AgCuAl3 in P3m1, #156 by EAM (force field) → C11 55.10 GPa, C12 94.14 GPa, C13 60.58 GPa, C33 120.0 GPa, C44 5.38 GPa
BaCuNiAs2 in I-4m2, #119 by PET-OMat-S (machine-learned potential) → C11 110.2 GPa, C12 21.83 GPa, C13 47.96 GPa, C33 50.03 GPa, C44 -0.70 GPa
IrPtO4 in P-421m by MACE-MPA-0 (machine-learned potential) → C11 201.2 GPa, C12 232.8 GPa, C13 155.5 GPa, C33 452.6 GPa, C44 77.62 GPa
Zr4CAs4 in I4/mmm, #139 by PET-OMat-S (machine-learned potential) → C11 128.1 GPa, C12 73.93 GPa, C13 55.48 GPa, C33 104.7 GPa, C44 -0.58 GPa